Computed values

Q: What does r2SCAN with a full core hole give for an O atom (neighbours In at 2.09 Å (which has 5 O), In at 2.14 Å (4 O), In at 2.21 Å (5 O), In at 2.21 Å (6 O)) in low-density amorphous structure of InGaZnO₄ at 5.53 grams per cubic centimetre (defect-free, quenched sample 7, 1 eV broadening, energy scale calibrated to ZnO's measured peak) (remark: such values missed their lab check; a learned potential made the glass)?
A: The onset energy of the oxygen K-edge NEXAFS spectrum at the 0.25 Mb level is 531.91 eV, the centre of gravity of the oxygen K-edge X-ray absorption spectrum over 528–548 eV is 538.28 eV, the O K-edge XAS peak position (1st of 3 peaks) is 533.9 eV, the absorption peak position E_peak at the O K edge (peak 2 of 3) is 537.5 eV and the energy of the 3rd of 3 peaks in the O K-edge XAS spectrum is 540.6 eV.